Computed values

crystal; system; functional; remark; E_mix (reference: InGaSeTe and InGaSTe sheets of the same type) [meV atom⁻¹]
In4Ga4SeS3Te4; sheet; PET-MAD-S 1.6 (machine-learned potential); doubtful: the cell and its end members may not have kept one structure; -0.210